{"compound": "MgZnSeTe", "space_group": "Cc, no. 9", "method": "GGA-PBEsol", "m_h* (harmonic average over directions) [m_0]": 0.342}
{"compound": "BaCaNH", "space_group": "P63mc, no. 186", "method": "r²SCAN", "m_h* (harmonic average over directions) [m_0]": 1.939}
{"compound": "In2AlN3", "space_group": "P3m1, no. 156", "method": "DFT-LDA", "m_h* (harmonic average over directions) [m_0]": 0.240}
{"compound": "Ce2HfO6", "space_group": "P-3m1, no. 164", "system": "-3% uniaxial deformation along [0001]", "method": "GGA-PBEsol", "m_h* (harmonic average over directions) [m_0]": 1.700, "E_strained − E_unstrained [meV per atom]": 6.757, "σ (uniaxial, tension positive) [GPa]": -5.744}
{"compound": "O", "space_group": "C2/m, no. 12", "system": "at a pressure of 3 GPa", "method": "HSE06+D3(BJ)", "remark": "doubtful", "m_h* (harmonic average over directions) [m_0]": 1.270}
{"compound": "AgNa2VSe4", "space_group": "I-42m, no. 121", "system": "lattice parameters set to KNa2VSe4 values", "method": "GGA-PBEsol", "m_h* (harmonic average over directions) [m_0]": 0.578}
{"compound": "C48H20I4", "space_group": "P-1, no. 2", "method": "r2SCAN+D3(BJ)", "remark": "doubtful", "m_h* (harmonic average over directions) [m_0]": 4.287}
{"compound": "Ga5Al3Se5S3", "space_group": "P3m1, no. 156", "method": "rev-vdW-DF2", "m_h* (harmonic average over directions) [m_0]": 0.424}
{"compound": "CdSiF6", "space_group": "R-3, no. 148", "method": "BEEF-vdW", "remark": "doubtful", "m_h* (harmonic average over directions) [m_0]": 3.343}
{"compound": "baddeleyite-type TiO2", "space_group": "P21/c, no. 14", "system": "+3% uniaxial deformation along [010]", "method": "GLLB-SC", "m_h* (harmonic average over directions) [m_0]": 1.236, "experiment": "unstrained TiO2 (anatase, I41/amd): hole mass 0.8 m_e"}
{"compound": "C8H4Cr2O8P2", "space_group": "Cmce", "method": "HSE", "remark": "doubtful", "m_h* (harmonic average over directions) [m_0]": 5.229}
{"compound": "NaPbCoH6", "space_group": "Cm, no. 8", "method": "HSE", "remark": "doubtful", "m_h* (harmonic average over directions) [m_0]": 0.783}
{"compound": "Mg3ZnO4", "space_group": "Cmmm", "method": "HSE", "remark": "doubtful", "m_h* (harmonic average over directions) [m_0]": 1.501}
{"compound": "C22H32Te4", "space_group": "P-1, no. 2", "method": "PBEsol+D3", "m_h* (harmonic average over directions) [m_0]": 1.194}
{"compound": "Ne", "space_group": "Im-3m", "system": "at 2 GPa", "method": "LDA+SOC", "remark": "doubtful", "m_h* (harmonic average over directions) [m_0]": 4.207}
{"compound": "GaAlSe2", "space_group": "P-6m2, no. 187", "system": "(0001) plane strained biaxially by -3%", "method": "PBEsol+D3(BJ)", "m_h* (harmonic average over directions) [m_0]": 0.326, "E_strained − E_unstrained [meV per atom]": 17.28, "mean biaxial stress (tension positive) [GPa]": -4.047}
{"compound": "SnS2", "system": "sheet, biaxial in-plane strain ε = -1.2%", "method": "GGA-PBEsol", "m_h* (harmonic average over directions) [m_0]": 0.435, "E_strained − E_unstrained [meV per atom]": 3.437, "average in-plane stress (tensile positive) [N/m]": -1.178}
{"compound": "C6H8P2", "space_group": "P21/c, no. 14", "method": "r2SCAN+D4", "m_h* (harmonic average over directions) [m_0]": 0.674}
{"compound": "Ba3SrGe2O6", "space_group": "P-3m1, no. 164", "method": "GGA-PBEsol", "m_h* (harmonic average over directions) [m_0]": 1.001, "Hill shear modulus [GPa]": 13.24, "Young's modulus (Voigt–Reuss–Hill average) [GPa]": 37.31, "stiffness matrix element C11 [GPa]": 102.3, "stiffness matrix element C12 [GPa]": 59.24}
{"compound": "Cu2NbVO6", "space_group": "R3, no. 146", "method": "GGA-PBEsol", "remark": "doubtful", "m_h* (harmonic average over directions) [m_0]": 2.770}
{"compound": "Rb2Na2Pb4SbAs3", "space_group": "Cm", "system": "+2% biaxial strain in the (001) plane, other dimensions held", "method": "r²SCAN", "m_h* (harmonic average over directions) [m_0]": 0.423, "E_strained − E_unstrained [meV per atom]": 4.280, "mean biaxial stress (tension positive) [GPa]": 0.975}
{"compound": "BaMgF4", "space_group": "Cmcm, no. 63", "system": "uniaxial [010] strain of +3%, laterally clamped", "method": "GGA-PBEsol", "remark": "doubtful: two programs disagree under PBEsol", "m_h* (harmonic average over directions) [m_0]": 7.606}
{"compound": "MgHgZn2S3Se", "space_group": "Cm", "method": "GGA-PBEsol", "m_h* (harmonic average over directions) [m_0]": 0.308, "Hill shear modulus [GPa]": 21.87, "Young's modulus (Voigt–Reuss–Hill average) [GPa]": 58.91, "VRH Poisson's ratio": 0.347, "v_L (polycrystal) [km s⁻¹]": 4.343}
{"compound": "YAgS2", "space_group": "C2/m, no. 12", "method": "TASK", "m_h* (harmonic average over directions) [m_0]": 0.544}